Compound	Space group	Functional	Result
Sr2Pt4ZnAl3	P-4m2	r²SCAN	Sr-site Vzz -1.55 ×10²¹ V/m²; EFG asymmetry (Sr) 0.68; modulus of the strontium nuclear quadrupole coupling e²Qq/h 11.4 MHz; highest nuclear quadrupole resonance frequency of strontium 1.83 MHz; Zn-site Vzz 3.42 ×10²¹ V/m²; EFG asymmetry (Zn) 0.00
C9H14Cl4	P-1	r2SCAN+rVV10	conduction-band density-of-states effective mass 4.2 mₑ; NC (300 K) 2.2e+20 cm^-3; energy difference between the first and second conduction bands 0.03 eV; hole effective mass mh* 22 mₑ; valence-band density-of-states effective mass 13 mₑ; NV (300 K) 1.2e+21 cm^-3